Within PBE, LiCoO2 (space group P4/mmm) is found to have a ⟨vF⟩ of 2.961 10⁵ m/s, a spin polarization near the Fermi level of -52.27 %, a largest local spin magnetic moment μ_spin of 1.902 Bohr magnetons and an energy relative to the R-3m phase of 238.2 meV atom⁻¹.
AuAlNCl (space group R3m) (on the lattice of AgAlNCl) was studied in vdW-DF-cx (remark: doubtful), where its ⟨vF⟩ equals 2.160 10⁵ m/s.
Within PBE+D3(BJ), Zn2CdPb (space group F-43m) is found to have a ⟨vF⟩ of 10.15 10⁵ m/s.
Within PBE+D3(BJ), BVCSi (space group R3m) (on the lattice of BVCGe) is found to have a ⟨vF⟩ of 2.072 10⁵ m/s.
Within PBE, InGaBi2 (space group P4/mmm) (+4.5% biaxial strain in the (001) plane) (remark: doubtful) is found to have a ⟨vF⟩ of 9.158 10⁵ m/s.
Within MS2, HfTiSi2 (space group Cmmm) (remark: doubtful) is found to have a ⟨vF⟩ of 3.959 10⁵ m/s.
yttrium monochloride (YCl) (space group F-43m) was studied in r2SCAN+D3(BJ), where its ⟨vF⟩ equals 2.040 10⁵ m/s and its energy relative to the R-3m phase equals 541.4 meV atom⁻¹.
Within LDA, Pt3Ag (space group Pm-3m) is found to have a ⟨vF⟩ of 4.422 10⁵ m/s.
Within PBE, Al3Co (space group Pm-3m) (remark: doubtful) is found to have a ⟨vF⟩ of 5.351 10⁵ m/s.
Experimentally, EuTe (Fm-3m) has an ordered moment of 6.94 μB (NaCl type, for Eu, extrapolated to 0 K). europium(II) telluride (EuTe) (space group Fm-3m) was studied in r2SCAN+D4, where its ⟨vF⟩ equals 1.708 10⁵ m/s and its largest local spin magnetic moment μ_spin equals 6.545 Bohr magnetons.
Within PW91, L11 CuNi (space group R-3m) is found to have a ⟨vF⟩ of 3.555 10⁵ m/s and a largest local spin magnetic moment μ_spin of 0.000 Bohr magnetons.
InSbPAs (space group Pmm2) was studied in PBE+D3(BJ) (remark: doubtful), where its ⟨vF⟩ equals 6.167 10⁵ m/s.
Within r2SCAN+rVV10, Te (space group C2/m) is found to have a ⟨vF⟩ of 5.600 10⁵ m/s.
Within PBE, Ni2SeS (space group P-6m2) (+1.8% shear strain between [1-100] and [0001]) is found to have a ⟨vF⟩ of 3.679 10⁵ m/s, a strain energy of -0.005 meV atom⁻¹ and a shear stress τ of 0.029 GPa.
Within PBEsol, TaNbAsP (space group Imm2) (+1.5% biaxial strain in the (001) plane) is found to have a ⟨vF⟩ of 3.354 10⁵ m/s.
ordered MnSe0.5Te0.5 (space group P-6m2) was studied in PBE, where its ⟨vF⟩ equals 3.309 10⁵ m/s and its largest local spin magnetic moment μ_spin equals 3.810 Bohr magnetons.
Within PBEsol, L12 Au3Cu (+1% uniaxial strain along [001]) is found to have a ⟨vF⟩ of 8.230 10⁵ m/s, a strain energy of 0.222 meV atom⁻¹ and a longitudinal stress in uniaxial tension (+) or compression (−) of 0.623 GPa.
Sn2GeSi (space group R3m) (-3% uniaxial strain along [0001], other dimensions held) was studied in LDA (remark: doubtful), where its ⟨vF⟩ equals 4.354 10⁵ m/s and its strain energy equals 9.763 meV atom⁻¹.
Within rSCAN, AlCu3 (space group Pmm2) (on the lattice of NiCu3) (remark: doubtful) is found to have a ⟨vF⟩ of 8.433 10⁵ m/s.
zirconium mononitride (ZrN) (space group P63/mmc) (+3% biaxial strain in the (0001) plane, other dimensions held) was studied in PBE (remark: doubtful), where its ⟨vF⟩ equals 4.457 10⁵ m/s.
ordered In0.5Ga0.5P (space group R-3m) was studied in RPBE (remark: doubtful), where its ⟨vF⟩ equals 6.692 10⁵ m/s.
Measurements on EuSe (Fm-3m) find an ordered moment of 6.96 μB (NaCl type, for Eu, extrapolated to 0 K). Within PBEsol, europium(II) selenide (EuSe) (space group Fm-3m) is found to have a ⟨vF⟩ of 1.562 10⁵ m/s and a largest local spin magnetic moment μ_spin of 6.567 Bohr magnetons.
Within PBEsol, ordered Ta0.5Nb0.5Ru (space group P4/mmm) (-3% biaxial strain in the (100) plane) (remark: doubtful) is found to have a ⟨vF⟩ of 3.404 10⁵ m/s and a strain energy of 35.44 meV atom⁻¹.
Within rev-vdW-DF2, NiAl2 (space group P-3m1) (-1.6% uniaxial strain along [0001]) (remark: doubtful) is found to have a ⟨vF⟩ of 5.822 10⁵ m/s.